Calculated properties

Compound	System	Method	Remark	Result
gas-phase reaction WCp2H2 + NH3 → WCp2H(NH2) + H2	-	ωB97M-V//PBE0-D3(BJ)	not checked against measurements; the barrier from the reactants' complex may be much higher	activation enthalpy at 298 K (one step, from separated reactants) 258.7 kJ/mol; Gibbs energy of activation at 298 K and 1 bar (one step, from separated reactants) 300 kJ/mol; Gibbs energy of activation at 500 K and 1 bar (one step, from separated reactants) 329 kJ/mol; Gibbs energy of activation at 700 K and 1 bar (one step, from separated reactants) 356 kJ/mol
the gas-phase reaction Nb(NtBu)(NEt2)3 + H2O → Nb(NtBu)(NEt2)2(OH) + HNEt2	-	r2SCAN-D4//PBE0-D3(BJ)	not checked against measurements; the reactants first form a complex; the barrier from the reactants' complex may be much higher	activation enthalpy at 298 K (one step, from separated reactants) -17.2 kJ/mol
the gas-phase protolysis GeCl4 + N2H4 → GeCl3NHNH2 + HCl	-	PW6B95-D3(BJ)//ωB97X-D3(BJ)	the same calculation in ωB97M-V missed its lab check on activation energies	activation enthalpy at 298 K (from separated reactants, singlet path) 52.2 kJ/mol
gas-phase reaction MoOF4 + SiF(OH)(OSiH3)2 → Mo(OSiF(OSiH3)2)(OH)F4	second reactant: a molecular model of a silanol beside a fluoride; surface modeled: silica	PW6B95-D3(BJ)//ωB97X-D3(BJ)	not checked against measurements	activation enthalpy at 298 K (from separated reactants, singlet path) 79.4 kJ/mol
gas-phase reaction Zn(OtBu)2 + H2O → Zn(OH)(OtBu) + tBuOH	-	ωB97M-V//PBE0-D3(BJ)	not checked against measurements; the saddle lies below the separated products; the reactants first form a complex; the barrier from the reactants' complex may be much higher	activation enthalpy at 298 K (one step, from separated reactants) -24.1 kJ/mol; Gibbs energy of activation at 298 K and 1 bar (one step, from separated reactants) 24 kJ/mol; Gibbs energy of activation at 500 K and 1 bar (one step, from separated reactants) 57 kJ/mol; Gibbs energy of activation at 700 K and 1 bar (one step, from separated reactants) 89 kJ/mol
gas-phase reaction ZnH(OiPr) → Zn + iPrOH	-	PBE0-D3(BJ)	not checked against measurements	activation enthalpy at 298 K (one step) 255.7 kJ/mol; activation entropy at 298 K and 1 bar (one step) 16 J/(mol K)
gas-phase reaction ZrEt4 → ZrHEt3 + C2H4	-	CCSD(T)//ωB97M-V	not checked against measurements; the saddle lies below the separated products	activation enthalpy at 298 K (one step) 89.7 kJ/mol
protolytic elimination of HCl from WCl6 + HCOOH to form W(HCOO)Cl5 in the gas phase	-	CCSD(T)//ωB97X-D3(BJ)	the same calculation in ωB97M-V missed its lab check on activation energies; part of the path wasn't followed, so the barrier may be higher; its basis overbinds saddles with such heavy atoms, so the barrier is probably too low	activation enthalpy at 298 K (from separated reactants, singlet path) 89.9 kJ/mol
gas-phase reaction Ta(nBu)Cl4 → TaHCl4 + C4H8	C4H8: 1-butene	ωB97M(2)//PBE0-D3(BJ)	not checked against measurements; the saddle lies below the separated products	activation enthalpy at 298 K (one step) 84.8 kJ/mol
gas-phase reaction AsH2(tBu) + NH3 → AsH(tBu)(NH2) + H2	-	PBE0-D3(BJ)	not checked against measurements; the barrier from the reactants' complex may be much higher	activation enthalpy at 298 K (one step, from separated reactants) 212.6 kJ/mol; activation entropy at 298 K and 1 bar (one step, from separated reactants) -155 J/(mol K)
gas-phase reaction SnCl3(OiPr) → SnCl3(OH) + propene	-	PBE0-D3(BJ)	not checked against measurements	activation enthalpy at 298 K (one step) 221.2 kJ/mol; activation entropy at 298 K and 1 bar (one step) 11 J/(mol K)
gas-phase reaction CH3NC(CH3)NCH2 → CH3NCCH2 + CH2NH	-	PBE0-D3(BJ)	the same calculation in ωB97M-V missed its lab check on main-group barriers	activation enthalpy at 298 K (one step) 298.8 kJ/mol; activation entropy at 298 K and 1 bar (one step) 7 J/(mol K)
gas-phase reaction SiPh(OMe)3 + HF → SiPhF(OMe)2 + MeOH	-	r2SCAN-D4//PBE0-D3(BJ)	not checked against measurements; the barrier from the reactants' complex may be much higher	activation enthalpy at 298 K (one step, from separated reactants) 37.5 kJ/mol
gas-phase reaction As(OtBu)3 → As(OH)(OtBu)2 + Me2C=CH2	-	CCSD(T)//PBE0-D3(BJ)	not checked against measurements	activation enthalpy at 298 K (one step) 225.4 kJ/mol
gas-phase reaction Ag(NEtMe) → AgH + MeN=CHMe	-	PBE0-D3(BJ)	not checked against measurements	activation enthalpy at 298 K (one step) 145.8 kJ/mol; activation entropy at 298 K and 1 bar (one step) 1 J/(mol K)
gas-phase reaction SiMe3(NHMe) → SiHMe3 + HN=CH2	-	PBE0-D3(BJ)	not checked against measurements	activation enthalpy at 298 K (one step) 328.0 kJ/mol; activation entropy at 298 K and 1 bar (one step) -23 J/(mol K)
gas-phase ligand exchange SiCl4 + SiH2Cl2 → SiHCl3 + SiHCl3	-	PBE0-D3(BJ)//ωB97X-D3(BJ)	not checked against measurements	activation enthalpy at 298 K (from separated reactants, singlet path) 164.7 kJ/mol
the gas-phase reaction MoOF4 + SiH3NHSiH3 → MoO(N(SiH3)2)F3 + HF	second reactant: a molecular model of an imide bridge; surface modeled: silicon nitride	PW6B95-D3(BJ)//ωB97X-D3(BJ) (ωB97X-V for some structures)	not checked against measurements	activation enthalpy at 298 K (from separated reactants, singlet path) 40.7 kJ/mol
the gas-phase reaction Si2Cl6 + NH3 → SiCl3(NH2) + SiHCl3	-	CCSD(T)//PBE0-D3(BJ)	not checked against measurements; the barrier from the reactants' complex may be much higher	activation enthalpy at 298 K (one step, from separated reactants) 138.3 kJ/mol
the gas-phase ligand exchange VOCl3 + Zn(C2H5)2 → VO(C2H5)Cl2 + Zn(C2H5)Cl	-	PW6B95-D3(BJ)//ωB97X-D3(BJ)	not checked against measurements	activation enthalpy at 298 K (from separated reactants, singlet path) 4.1 kJ/mol
gas-phase oxidative addition of SiH2Cl2 to PtCl2(CO)2 to form Pt(SiH2Cl)Cl3(CO)2	-	r2SCAN-D4//ωB97X-D3(BJ)	the same calculation in ωB97M-V missed its lab check on activation energies; part of the path wasn't followed, so the barrier may be higher	activation enthalpy at 298 K (from separated reactants, singlet path) 176.2 kJ/mol
gas-phase reaction SiMe3(OEt) + HF → SiMe2F(OEt) + CH4	-	PBE0-D3(BJ)	not checked against measurements; the barrier from the reactants' complex may be much higher	activation enthalpy at 298 K (one step, from separated reactants) 120.7 kJ/mol; activation entropy at 298 K and 1 bar (one step, from separated reactants) -153 J/(mol K)
gas-phase reaction Ba(OtBu)2 → Ba(OH)(OtBu) + Me2C=CH2	-	ωB97M-V//PBE0-D3(BJ)	not checked against measurements	activation enthalpy at 298 K (one step) 252.6 kJ/mol; Gibbs energy of activation at 298 K and 1 bar (one step) 255 kJ/mol; Gibbs energy of activation at 500 K and 1 bar (one step) 256 kJ/mol; Gibbs energy of activation at 700 K and 1 bar (one step) 258 kJ/mol
gas-phase reaction BMe2(iPr) → BHMe2 + propene	-	PBE0-D3(BJ)	the same calculation in ωB97M-V missed its lab check; the saddle lies below the separated products	activation enthalpy at 298 K (one step) 129.0 kJ/mol; activation entropy at 298 K and 1 bar (one step) -27 J/(mol K)